Calculated properties

anti-K2NiF4-type Ca4Bi2O, applied [001]–[100] shear of +3.6%
functional: HSE
avg. NN distance rNN: 2.718 Å
shortest Bi nearest-neighbour distance: 3.251 Å
maximum distance from Bi to its first-shell neighbors: 3.384 Å